Simulation summary

Within optB88-vdW//rev-vdW-DF2, a layer of adsorbed CH₃CH(CH₂)CH₃ on aluminum-terminated Ni₂Al₃ (10-11) (lateral cell area: 1.21 nm²) (remark: not checked against measurements) is found to have a mean formation energy per adsorbate (0.8 per nm², against CH4(g) and H2(g)) of 1.47 eV, a mean formation energy per adsorbate (1.7 per nm², against CH4(g) and H2(g)) of 1.43 eV, a mean formation energy per adsorbate (2.5 per nm², against CH4(g) and H2(g)) of 1.45 eV, a mean formation energy per adsorbate (3.3 per nm², against CH4(g) and H2(g)) of 1.46 eV, a mean formation energy per adsorbate (4.1 per nm², against CH4(g) and H2(g)) of 1.54 eV and a mean formation energy per adsorbate (5.0 per nm², against CH4(g) and H2(g)) of 1.86 eV.

an adlayer of atomic Si on Rh(100) (1.16 nm² cell) was studied in RPBE//rev-vdW-DF2, where its mean formation energy per adsorbate (0.9 per nm², against SiH4(g) and H2(g)) equals -1.85 eV, its mean formation energy per adsorbate (2.6 per nm², against SiH4(g) and H2(g)) equals -1.83 eV, its mean formation energy per adsorbate (5.2 per nm², against SiH4(g) and H2(g)) equals -1.74 eV, its mean formation energy per adsorbate (7.7 per nm², against SiH4(g) and H2(g)) equals -1.55 eV, its mean formation energy per adsorbate (13.8 per nm², against SiH4(g) and H2(g)) equals -1.01 eV and its mean formation energy per adsorbate (17.2 per nm², against SiH4(g) and H2(g)) equals -0.82 eV.